Simulation summary

- indium phosphide (InP) (#216), shear plane (111), shear direction [1-10], remaining stresses zero: DFT (r2SCAN) In-P bond length (most elongated bond of this type) under a shear strain of 38.5% 2.651 Å